First-principles data

freestanding 1T-SnS₂ monolayer with one C adatom | HSE06 (remark: the same atoms are lower as another defect; such sites, shapes and spins missed their lab check) | net atomic charge of C from Bader analysis, charge state -2 -0.80 e
adsorbed [Cu(acac)2] on the (111) surface of copper, acac: acetylacetonate | detailed balance with unit sticking on r²SCAN+rVV10//rev-vdW-DF2 (remark: the same calculation in rev-vdW-DF2 missed its lab check on binding energies) | log10 k_des (s⁻¹) at 200 °C -3.2 | log10 k_des (s⁻¹) at 300 °C 0.4 | log10 k_des (s⁻¹) at 400 °C 2.9